methyl-terminated amorphous SiO₂ with residual OH (2.8 Si-CH₃ and 1.4 OH per nm²), a model of SiOCH, reaction O-H* + RuCpEt(CO)2 → O-RuEt(CO)2* + CpH (RuCpEt(CO)2 = dicarbonyl(cyclopentadienyl)(ethyl)ruthenium) at a full inhibitor layer of bis(dimethylamino)dimethylsilane (bound by SiMe2(NMe2)2 + H* → SiC4H12N* + C2H7N; 0.7 per nm²), 1.45 nm² surface unit cell by r2SCAN+rVV10 (remark: one patch of a glass that a learned potential made; the slab may have a lower form) -> Bader charge of the reacting O atom at the transition state -1.44 e, Bader charge of the reacting H atom at the transition state 0.40 e, Bader charge of the reacting Ru atom at the transition state 0.97 e, Bader charge of the reacting C atom at the transition state -0.17 e